Relaxed structures from a DFT study of Ti on In's site at the In core of the 30° Shockley partial in InP (F-43m)

They can include metastable forms and reference structures, such as a clean host or a free molecule. Learned potentials proposed many of the starting structures, and made any amorphous part.

The defect in the dipole's cell (In287P288Ti, charge +2, net moment 1 μB), relaxed in r2SCAN:
576
Lattice="22.3452 -20.4671 0.9988 21.172 20.4671 -0.9253 0 0 16.707" pbc="T T T"
P 13.006 9.782 -0.405
P 27.514 9.779 -0.254
In 15.434 10.622 -0.282
In 29.908 10.645 -0.337
P 15.463 13.189 -0.263
P 17.896 6.388 -0.228
P 25.143 6.375 -0.191
In 20.313 7.229 -0.191
In 27.544 7.226 -0.247
P 20.283 9.786 -0.208
In 22.697 10.629 -0.203
P 22.698 13.186 -0.166
In 25.105 14.035 -0.199
In 17.881 14.054 -0.17
In 25.215 3.822 -0.124
P 17.94 16.626 -0.07
P 25.127 16.59 -0.116
In 20.375 17.471 -0.059
In 15.862 0.441 0.036
In 22.95 0.415 0.034
P 13.523 -0.48 0.141
In 27.997 -2.986 0.245
In 13.55 -3.035 0.294
P 30.526 -7.237 0.393
P 32.964 -3.756 0.372
In 11.178 -6.566 0.485
In 32.944 -6.348 0.484
P 11.228 -4.052 0.495
P 8.739 -7.283 0.621
In 6.345 -3.009 0.738
In 35.401 -2.979 0.813
P 6.384 -0.445 0.872
In 4.05 0.466 0.995
P 42.89 -0.433 1.111
In 40.491 0.434 1.168
P 4.403 3 1.247
P 35.756 -0.441 1.317
In 6.858 3.829 1.306
P 6.918 6.385 1.422
In 35.937 3.867 1.514
P 9.972 -0.639 1.632
P 35.987 6.414 1.571
In 9.358 7.195 1.618
P 11.892 2.919 1.718
P 33.534 3.123 1.691
In 31.146 7.289 1.71
P 31.135 9.831 1.733
In 11.79 10.653 1.664
In 14.303 3.822 1.845
P 14.245 6.38 1.764
P 28.765 6.389 1.833
In 16.669 7.226 1.85
P 16.652 9.787 1.819
In 26.31 10.629 1.842
In 28.822 3.835 1.903
P 21.525 6.379 1.905
In 23.935 7.225 1.898
P 23.904 9.78 1.883
In 19.071 10.636 1.877
P 19.088 13.199 1.912
P 26.305 13.183 1.875
In 21.506 14.046 1.93
P 31.378 -0.435 2.03
P 19.187 2.976 1.956
P 26.433 2.968 1.966
In 21.598 3.824 1.974
P 21.558 16.606 2.021
In 23.973 17.468 1.996
P 24.193 -0.441 2.12
In 12.243 0.408 2.144
In 19.355 0.427 2.139
In 26.59 0.417 2.093
P 16.954 -0.426 2.187
P 19.51 -17.482 2.298
In 21.932 -16.617 2.251
P 22 -14.062 2.334
In 24.421 -13.21 2.341
In 21.998 -6.39 2.341
P 21.934 -3.836 2.266
In 17.106 -2.979 2.3
In 24.346 -2.993 2.276
In 33.638 0.671 2.329
In 17.209 -13.183 2.391
P 24.444 -10.651 2.372
P 17.204 -10.635 2.425
In 19.614 -9.789 2.375
In 26.867 -9.809 2.418
P 19.587 -7.236 2.358
P 26.86 -7.247 2.387
In 14.755 -6.401 2.448
P 14.711 -3.846 2.409
P 29.243 -3.836 2.362
In 31.658 -2.961 2.406
In 29.282 -6.4 2.462
In 9.962 -3.104 2.477
P 31.723 -10.694 2.563
In 12.378 -9.817 2.567
P 12.36 -7.27 2.609
P 34.155 -7.235 2.6
In 7.533 -6.436 2.718
In 36.59 -6.435 2.815
P 7.558 -3.886 2.776
In 7.819 0.427 2.801
P 36.633 -3.87 2.89
In 39.042 -2.963 2.999
P 2.946 -0.438 3.098
P 39.088 -0.351 3.215
In 0.559 0.44 3.154
Ti 36.783 0.407 3.392
P 8.133 2.926 3.378
P 37.088 2.824 3.586
In 10.593 3.72 3.746
P 10.584 6.305 3.729
In 34.778 7.273 3.661
In 32.379 3.987 3.81
P 32.353 6.509 3.799
In 13.001 7.206 3.834
P 13.006 9.782 3.772
In 29.927 10.657 3.834
In 27.555 7.24 3.924
P 27.526 9.793 3.921
In 15.431 10.629 3.899
P 15.453 13.199 3.919
P 15.528 2.969 3.97
P 30.045 2.971 3.974
In 17.954 3.818 4.028
In 25.221 3.825 4.047
P 17.888 6.376 3.95
P 25.154 6.38 3.983
In 20.306 7.226 3.987
P 20.284 9.786 3.965
In 22.699 10.635 3.973
P 22.712 13.196 4.008
In 17.871 14.063 3.989
In 25.123 14.052 3.976
In 30.161 0.4 4.132
P 22.822 2.971 4.07
P 17.917 16.638 4.075
P 25.185 16.614 4.056
In 20.352 17.473 4.109
P 20.597 -0.434 4.214
P 27.776 -0.45 4.211
In 15.664 0.425 4.237
In 22.992 0.421 4.201
P 23.123 -17.474 4.334
In 25.55 -16.611 4.339
In 20.725 -2.986 4.349
In 18.312 -16.626 4.394
P 25.625 -14.056 4.433
In 20.796 -13.211 4.428
P 23.21 -7.243 4.437
In 18.382 -6.39 4.449
P 18.324 -3.837 4.381
P 25.573 -3.846 4.382
In 27.988 -2.997 4.425
P 13.223 -0.436 4.369
P 18.377 -14.07 4.471
In 28.053 -13.212 4.501
P 20.81 -10.652 4.462
P 28.089 -10.649 4.518
In 16.006 -9.792 4.525
In 23.227 -9.802 4.457
P 15.979 -7.244 4.518
In 25.63 -6.404 4.464
P 32.986 -3.74 4.55
In 13.477 -2.986 4.475
P 13.608 -10.656 4.62
In 30.517 -9.806 4.631
P 30.533 -7.227 4.57
In 11.116 -6.359 4.67
In 32.952 -6.336 4.662
P 11.059 -3.769 4.688
P 8.735 -7.259 4.796
In 6.431 -3 4.905
In 35.449 -3.015 4.99
P 6.722 -0.439 4.994
In 4.277 0.427 5.131
In 33.669 0.663 5.165
P 42.805 -0.429 5.261
In 40.409 0.447 5.34
P 4.439 2.98 5.409
P 35.957 -0.481 5.457
In 6.882 3.813 5.462
P 6.93 6.376 5.583
In 35.957 3.909 5.682
P 35.99 6.446 5.733
In 9.363 7.199 5.786
In 11.794 10.661 5.84
P 11.841 2.884 5.925
P 33.579 3.105 5.873
P 14.231 6.357 5.945
In 31.142 7.297 5.905
P 31.133 9.837 5.915
In 14.274 3.792 6.033
In 28.817 3.838 6.039
P 28.762 6.392 6.007
In 16.658 7.214 6.025
P 16.649 9.778 5.993
In 19.067 10.636 6.046
In 26.308 10.624 6.016
P 19.193 2.976 6.128
P 26.43 2.969 6.14
In 21.602 3.824 6.146
P 21.527 6.379 6.078
In 23.936 7.224 6.068
P 23.902 9.779 6.057
P 19.085 13.202 6.072
P 26.298 13.177 6.056
In 21.505 14.049 6.097
In 23.975 17.48 6.149
P 31.54 -0.384 6.198
P 21.56 16.61 6.176
P 16.973 -0.435 6.283
P 24.182 -0.441 6.313
In 19.368 0.427 6.272
In 26.575 0.418 6.289
In 21.919 -16.609 6.422
P 19.495 -17.474 6.472
P 21.996 -14.055 6.511
In 24.416 -13.198 6.518
P 24.446 -10.641 6.548
P 19.587 -7.232 6.543
In 21.999 -6.39 6.522
P 14.712 -3.855 6.534
P 21.934 -3.835 6.451
P 29.267 -3.817 6.535
In 17.105 -2.986 6.456
In 24.346 -2.993 6.456
In 17.218 -13.174 6.576
P 17.208 -10.628 6.61
In 19.618 -9.785 6.556
In 26.87 -9.799 6.597
P 26.869 -7.236 6.564
In 14.76 -6.408 6.604
In 29.292 -6.386 6.639
In 31.684 -2.923 6.578
In 12.104 0.4 6.564
P 31.727 -10.691 6.736
In 12.378 -9.821 6.7
P 12.363 -7.276 6.698
P 34.159 -7.225 6.779
In 7.527 -6.451 6.904
In 9.926 -3.103 6.916
In 36.59 -6.412 7.004
P 7.526 -3.905 6.995
P 36.645 -3.839 7.105
In 39.089 -2.999 7.197
P 2.969 -0.423 7.176
In 7.676 0.444 7.226
In 0.569 0.439 7.254
P 39.321 -0.448 7.469
In 36.972 0.492 7.634
P 8.088 2.962 7.578
P 9.928 -0.63 7.74
P 37.109 3.031 7.763
In 34.769 7.29 7.837
In 10.56 3.739 7.941
P 10.574 6.319 7.906
P 13.005 9.784 7.947
In 32.364 3.91 7.963
P 32.365 6.455 7.968
In 12.996 7.209 8.01
In 29.908 10.645 8.012
P 15.557 2.974 8.143
P 30.012 3.002 8.144
P 17.895 6.388 8.125
In 27.545 7.226 8.1
P 20.281 9.789 8.138
P 27.513 9.779 8.098
In 15.432 10.626 8.072
In 22.696 10.631 8.148
P 15.464 13.194 8.092
In 30.232 0.464 8.24
P 22.814 2.969 8.247
In 17.969 3.836 8.199
In 25.215 3.823 8.22
P 25.143 6.376 8.16
In 20.312 7.232 8.16
P 22.694 13.189 8.182
In 17.891 14.036 8.173
In 25.102 14.037 8.151
P 25.123 16.593 8.232
P 17.963 16.598 8.264
In 20.389 17.467 8.29
P 20.547 -0.43 8.395
P 27.841 -0.434 8.365
In 15.861 0.441 8.39
In 22.951 0.417 8.381
P 23.126 -17.475 8.493
In 25.556 -16.616 8.494
In 20.707 -2.981 8.525
P 13.522 -0.48 8.495
In 18.346 -16.593 8.585
P 25.628 -14.059 8.597
In 20.811 -13.192 8.611
P 20.824 -10.638 8.64
In 23.238 -9.792 8.637
P 23.222 -7.235 8.613
In 18.368 -6.384 8.628
In 25.639 -6.394 8.64
P 18.3 -3.829 8.56
P 25.587 -3.835 8.557
In 13.55 -3.035 8.647
In 28.004 -2.986 8.594
P 18.4 -14.042 8.654
In 28.059 -13.227 8.667
P 28.09 -10.66 8.691
In 15.991 -9.785 8.704
P 15.959 -7.232 8.699
P 30.527 -7.235 8.747
P 32.97 -3.753 8.73
P 13.581 -10.627 8.796
In 30.516 -9.813 8.806
In 11.178 -6.566 8.837
In 32.944 -6.344 8.841
P 11.227 -4.051 8.848
P 8.738 -7.282 8.973
In 6.343 -3.008 9.088
In 35.408 -2.971 9.188
P 6.38 -0.444 9.218
In 4.045 0.468 9.335
P 42.96 -0.441 9.451
In 40.582 0.438 9.525
P 35.652 -0.422 9.625
P 4.4 3.001 9.595
In 6.856 3.828 9.656
P 6.919 6.385 9.774
In 35.957 3.926 9.877
P 35.979 6.462 9.913
P 9.967 -0.639 9.985
In 9.358 7.196 9.971
In 11.793 10.656 10.018
P 11.89 2.918 10.071
P 33.547 3.159 10.077
P 14.244 6.379 10.117
In 31.143 7.296 10.058
P 31.134 9.836 10.084
In 14.302 3.821 10.198
In 28.81 3.841 10.242
P 28.764 6.393 10.184
In 16.668 7.225 10.203
In 23.934 7.227 10.249
P 16.652 9.786 10.171
P 23.902 9.783 10.235
In 19.073 10.629 10.23
In 26.309 10.63 10.193
P 26.302 13.186 10.227
P 19.187 2.976 10.308
P 26.426 2.97 10.314
In 21.597 3.826 10.325
P 21.524 6.382 10.257
P 19.091 13.189 10.264
In 21.507 14.041 10.284
In 23.977 17.466 10.35
P 31.313 -0.452 10.414
In 26.587 0.419 10.43
P 21.564 16.601 10.374
P 16.954 -0.425 10.539
P 24.191 -0.44 10.467
In 12.239 0.407 10.497
In 19.356 0.428 10.49
In 33.545 0.683 10.511
P 19.535 -17.474 10.649
In 21.946 -16.61 10.601
P 21.935 -3.833 10.618
In 24.347 -2.991 10.627
P 22.01 -14.055 10.688
In 24.428 -13.206 10.694
P 24.448 -10.648 10.726
In 19.618 -9.782 10.729
P 19.589 -7.23 10.712
P 26.86 -7.246 10.741
In 22.001 -6.387 10.694
P 29.241 -3.838 10.717
In 17.106 -2.978 10.653
In 17.215 -13.171 10.753
P 17.208 -10.624 10.78
In 26.869 -9.808 10.771
In 14.755 -6.4 10.801
In 29.281 -6.403 10.816
P 14.712 -3.845 10.762
In 9.96 -3.104 10.831
In 31.663 -2.984 10.77
P 31.725 -10.693 10.916
In 12.378 -9.815 10.919
P 12.36 -7.268 10.961
P 34.163 -7.231 10.953
In 7.531 -6.435 11.07
P 7.554 -3.884 11.129
In 36.597 -6.418 11.172
In 7.81 0.426 11.154
P 36.661 -3.849 11.255
In 39.108 -3.017 11.358
P 2.973 -0.441 11.451
In 0.593 0.439 11.511
P 39.366 -0.462 11.584
In 37.004 0.414 11.687
P 8.129 2.925 11.73
P 37.119 2.978 11.92
In 34.778 7.285 12.021
In 10.589 3.718 12.099
P 10.582 6.303 12.082
P 13.004 9.779 12.125
In 32.339 4.011 12.165
P 32.348 6.526 12.153
In 12.999 7.203 12.188
In 29.926 10.66 12.186
P 15.528 2.969 12.324
P 30.016 2.986 12.329
P 17.888 6.374 12.303
P 25.153 6.381 12.335
In 20.306 7.225 12.342
In 27.553 7.243 12.276
P 20.284 9.785 12.323
P 27.525 9.795 12.273
In 15.429 10.626 12.251
In 22.698 10.634 12.328
P 15.456 13.194 12.272
In 25.122 14.052 12.331
P 22.818 2.972 12.421
In 17.954 3.816 12.381
In 25.216 3.826 12.398
P 22.711 13.195 12.365
In 17.883 14.032 12.355
P 25.184 16.614 12.414
In 30.095 0.425 12.495
P 17.945 16.593 12.45
In 20.368 17.459 12.472
P 27.736 -0.457 12.564
P 20.596 -0.434 12.565
In 15.664 0.424 12.59
In 22.991 0.422 12.551
P 23.13 -17.472 12.688
In 18.345 -16.607 12.748
In 25.554 -16.612 12.693
P 18.324 -3.836 12.735
P 25.568 -3.846 12.736
In 20.725 -2.985 12.702
P 13.223 -0.436 12.722
P 18.397 -14.052 12.826
P 25.629 -14.056 12.787
In 20.808 -13.197 12.782
P 20.817 -10.642 12.816
In 23.233 -9.796 12.811
P 23.211 -7.24 12.79
In 18.383 -6.388 12.803
In 25.629 -6.404 12.818
In 13.476 -2.986 12.829
In 27.984 -3.003 12.779
In 28.055 -13.214 12.855
P 28.089 -10.651 12.872
In 16.006 -9.788 12.88
P 15.979 -7.241 12.873
P 30.528 -7.234 12.924
P 32.985 -3.759 12.907
P 13.606 -10.647 12.977
In 30.517 -9.811 12.984
In 11.116 -6.361 13.025
In 32.949 -6.351 13.016
P 11.058 -3.77 13.041
P 8.733 -7.256 13.149
In 6.429 -3 13.261
In 35.44 -3.006 13.344
P 6.724 -0.44 13.352
In 4.279 0.426 13.496
P 42.883 -0.447 13.636
In 40.509 0.437 13.706
In 33.549 0.671 13.677
P 35.786 -0.47 13.774
P 4.438 2.98 13.767
In 6.881 3.811 13.817
P 6.93 6.374 13.939
In 35.968 3.914 14.017
P 35.983 6.451 14.094
In 9.362 7.196 14.141
P 33.564 3.134 14.206
In 11.794 10.655 14.194
P 11.84 2.884 14.278
P 14.23 6.356 14.299
In 31.137 7.306 14.263
P 16.649 9.775 14.345
P 31.131 9.843 14.269
In 14.274 3.79 14.387
In 28.798 3.847 14.405
P 21.527 6.378 14.433
P 28.758 6.399 14.362
In 16.658 7.211 14.378
In 23.937 7.223 14.423
P 23.902 9.778 14.412
In 19.068 10.63 14.409
In 26.309 10.623 14.37
P 19.087 13.195 14.447
P 26.298 13.176 14.41
P 19.193 2.976 14.482
P 26.417 2.969 14.495
In 21.603 3.823 14.502
In 21.506 14.044 14.458
P 21.563 16.605 14.547
In 23.977 17.477 14.512
P 16.974 -0.435 14.637
P 31.433 -0.409 14.557
In 19.37 0.426 14.626
P 24.169 -0.443 14.668
In 26.558 0.419 14.652
P 19.518 -17.477 14.827
In 21.932 -16.609 14.782
P 21.931 -3.836 14.805
In 17.105 -2.986 14.81
In 24.342 -2.994 14.811
P 22.003 -14.055 14.865
In 17.216 -13.176 14.926
In 24.42 -13.198 14.872
P 24.446 -10.642 14.902
In 19.617 -9.785 14.91
P 19.585 -7.232 14.897
P 26.865 -7.24 14.918
In 21.998 -6.391 14.876
P 14.712 -3.855 14.888
P 29.254 -3.826 14.891
In 31.673 -2.949 14.929
In 12.104 0.4 14.918
P 17.207 -10.628 14.964
In 26.869 -9.802 14.951
In 14.76 -6.407 14.959
In 29.287 -6.394 14.992
P 31.727 -10.694 15.09
In 12.379 -9.824 15.062
P 12.363 -7.278 15.054
P 34.16 -7.232 15.132
In 7.527 -6.452 15.259
In 9.927 -3.103 15.27
In 36.592 -6.418 15.355
P 7.526 -3.905 15.35
P 36.647 -3.847 15.448
In 39.091 -3.008 15.539
P 2.977 -0.426 15.55
In 0.578 0.435 15.643
In 7.677 0.443 15.584
P 39.299 -0.452 15.776
In 36.932 0.459 15.91
P 8.088 2.962 15.934
P 9.929 -0.63 16.095
P 37.096 3.004 16.1
In 34.773 7.274 16.205
In 10.56 3.739 16.296
In 32.35 3.914 16.321
P 10.574 6.318 16.261
P 32.361 6.457 16.32
In 12.996 7.207 16.364
P 15.557 2.974 16.497
P 30 3.001 16.496
In 30.207 0.464 16.634
P 22.814 2.968 16.604
In 17.97 3.835 16.553
P 27.821 -0.436 16.727
P 20.546 -0.431 16.752
P 23.128 -17.478 16.859
In 18.333 -16.609 16.926
In 25.558 -16.617 16.855
P 18.299 -3.831 16.914
P 25.582 -3.838 16.911
In 20.706 -2.983 16.88
P 18.395 -14.055 17.003
P 25.628 -14.061 16.954
In 20.806 -13.199 16.96
In 28.059 -13.228 17.022
P 28.089 -10.661 17.046
P 20.82 -10.644 16.993
In 23.235 -9.796 16.99
P 23.218 -7.239 16.967
In 18.367 -6.386 16.982
In 25.636 -6.397 16.994
In 15.989 -9.788 17.057
P 15.958 -7.235 17.054
P 13.582 -10.639 17.159
In 30.515 -9.815 17.159
